Calculated properties

Calculations on Be8CoIrAl2 (space group P-4m2) (-1% [100] uniaxial strain) with DFT-PBEsol (remark: doubtful) yield an electron effective mass of 0.39 m_0.

With DFT-r2SCAN, we obtain for Cs2CaZn2S4 (space group C2/m) (uniaxially strained by +2% along [010], zero transverse strain) an elastic strain energy of 2.199 meV/atom and a uniaxial stress σ (positive in tension) of 1.290 GPa.

Calculations on HgTe (space group P63/mmc) (at 4 GPa) with DFT-HSE06 yield a calculated band-gap energy of 0.00 eV. As measured, HgTe (zincblende, F-43m) at ambient pressure has a band gap of 0.0 eV (298 K, zero-gap, direct).

Calculations on Sn3GaN (space group Cmcm) with DFT-HSE06 yield a mean atomic volume of 21.0 Å³ per atom.

Calculations on Mg3Al2P4 (space group C2/c) (at 6 GPa) with DFT-HSE06 yield a unit-cell edge length a of 11.67 Å, a unit cell dimension b of 8.569 Å, a lattice parameter c of 6.515 Å, a density ρ of 2.556 g/cm^3, an average nearest-neighbour interatomic distance of 2.393 Å and a shortest Al–neighbor distance in the first coordination shell of 2.299 Å.

Calculations on InZnVF6 (space group P312) (spin-restricted) with TM (remark: doubtful: it includes the strain energy of another functional's geometry) yield an energy relative to the ferromagnetically initialized configuration of 1247 meV per V atom.

Calculations on HfGeO4 (space group P21/c) with MACE-MPA-0 (machine-learned potential) yield a lowest zone-centre optic mode frequency (negative when imaginary) of 70.08 cm^-1.

Calculations on Gd4PtHg2Ga (space group Pmmm) (-0.75% [010] uniaxial strain) with DFT-PBEsol yield a unit-cell edge length a of 3.611 Å, a unit cell dimension b of 7.021 Å, a lattice parameter c of 7.380 Å, a density ρ of 11.49 g/cm^3, an average nearest-neighbour interatomic distance of 3.072 Å and a shortest Gd–neighbor distance in the first coordination shell of 3.020 Å.

With HSEsol, we obtain for Y2Zr2O7 (space group Fd-3m) (+1.2% [001] uniaxial strain) a calculated band-gap energy of 4.36 eV.

With PET-OMAD-S (machine-learned potential), we obtain for La3Ga5SnO14 (space group P321) (-3% biaxial strain in the (0001) plane) an elastic strain energy of 15.41 meV/atom and a half-trace of the in-plane stress tensor (compression negative) of -6.296 GPa.

With DFT-HSE06, we obtain for Hf4NiPd7Sn4 (space group P-43m) a formation energy from the elements of -0.84 eV/atom.

Calculations on Cd2In3MnS8 (space group R-3m) (using the Mg2In3MnS8 cell parameters) with DFT-r2SCAN yield a total magnetic moment per atom of 0.29 μ_B/atom.

Calculations on AuHgGa2 (space group Cmcm) with DFT-PBEsol yield a formation energy from the elements of -0.08 eV/atom.

Calculations on C18H10Cl2P2O4 (space group P21/c) with HSE06+D3(BJ) yield a formation energy from the elements of -0.12 eV/atom.

With SevenNet-0 (machine-learned potential), we obtain for MoCu3RuNi3 (space group Aem2) a K0 of 199 GPa.

With PBEsol+U, we obtain for Rb3MnO4 (space group I-42m) (on the lattice of K3MnO4) a total magnetic moment per atom of 0.25 μ_B/atom.

Calculations on InB5AsSb5 (space group P3m1) with SevenNet-l3i5 (machine-learned potential) yield a C44 of 31.22 GPa, a Voigt-Reuss-Hill Poisson ratio ν_VRH of 0.255, an estimated Vickers hardness (empirical correlation) of 5.520 GPa, a longitudinal sound speed in the polycrystalline material of 4.319 km/s, a transverse wave speed cT in a polycrystalline solid of 2.476 km/s and an elastic-constant Debye temperature TD of 302.8 K.

With LAK, we obtain for BaLaTi2N5 (space group P4/mmm) (+1.5% [001] uniaxial strain) a density of states N(E) averaged over approximately EF ± 0.2 eV of 0.543 states/eV per atom, an elastic strain energy of 1.912 meV/atom and a uniaxial stress σ (positive in tension) of 3.112 GPa.

With DFT (LDA), we obtain for Ti2SnZrS8 (space group P3m1) (remark: doubtful: it includes the strain energy of another functional's geometry) a formation energy from the elements of -1.24 eV/atom.

Calculations on PbCd2SnS4 (space group Pmmm) with DFT-HSE06 yield a calculated band-gap energy of 0.00 eV.

With mBEEF, we obtain for Sc3CoCd (space group P63/mmc) (remark: doubtful: it includes the strain energy of another functional's geometry) a formation energy from the elements of -0.22 eV/atom.

With DFT-HSE06, we obtain for V2Co3 (space group Cmcm) a formation energy from the elements of 0.30 eV/atom.

With DFT-r2SCAN, we obtain for Ni4Al3 (space group I4/mmm) a calculated band-gap energy of 0.00 eV.

Calculations on Hg2Mg2S3Te (space group Cm) with DFT-HSE06 yield an E_onset (α = 10 μm⁻¹) of 2.552 eV, an optical reflectance for 589 nm light of 21.13 %, a n at 589 nm of 2.660, an extinction coefficient k at 589 nm of 0.306, a n at 193 nm of 2.597 and an extinction coefficient k at 193 nm of 1.385.